{"compound": "tetradymite-type Sb2SeTe2", "space_group": "R-3m", "system": "As substituting for Sb, 7.14% As", "method": "rVV10", "theoretical HOMO-LUMO gap [eV]": 0.153}
{"compound": "BaRhPdSb₂", "space_group": "P4/nmm", "system": "(100) face, 4.7 Å film", "method": "DFT-HSE06", "density of states within about 0.2 eV of the Fermi energy [states/eV per atom]": 0.342}
{"compound": "AuSbO₂", "space_group": "R3̄m", "method": "SevenNet-0 (machine-learned potential)", "mean atomic volume [Å³/atom]": 18.0}
{"compound": "ICl", "space_group": "Cm", "system": "Br substituting for Cl (2-fold site), 1 in 16", "method": "HISS", "theoretical maximum bandgap in the neighbourhood of the Fermi energy [eV]": 3.575, "theoretical HOMO-LUMO gap [eV]": 3.575}
{"compound": "Sr₂PbGe₂", "space_group": "Cmmm", "system": "(100) face, 8.1 Å film", "method": "DFT-r2SCAN", "density of states within about 0.2 eV of the Fermi energy [states/eV per atom]": 0.680}
{"compound": "Bi2Se3", "space_group": "P-1", "system": "neutral Bi vacancy (site 2 of 2), 30-atom cell, Bi-rich", "method": "DFT-HSE06", "remark": "doubtful: it includes the strain energy of another functional's geometry", "defect formation enthalpy ΔH_f [eV]": 4.48}
{"compound": "Sr2LaRh", "space_group": "R3m", "system": "(11-20) surface, 4.1 Å film", "method": "N12", "remark": "doubtful: the cells may differ in a second way, such as a distortion that only some of them made, so their differences needn't come from the stated change", "workfunction [eV]": 2.09}
{"compound": "BaCaGa", "space_group": "P4/nmm", "system": "(101) face, 8.6 Å film", "method": "vdW-DF3-opt2", "workfunction [eV]": 2.62}